[rev-vdW-DF2] Q³ α-cristobalite SiO2(101) surface (4.9 SiOH nm⁻²), band of the O-H stretch of OH bonded to Hf (the highest in wavenumber of 3 such; one mode per cell) at the reacting site after the step O-Hf(NEtMe)(OH)2* + H2O → O-Hf(OH)3* + HNEtMe (earlier: Hf(NEtMe)4 binds at O-H and loses NEtMe as HNEtMe, then H2O replaces the grafted group's NEtMe with OH, releasing HNEtMe (twice)), 1.6 nm² cell (remark: such values missed their lab check in r2SCAN+rVV10; the product may have lower forms): harmonic frequency = 3803 cm-1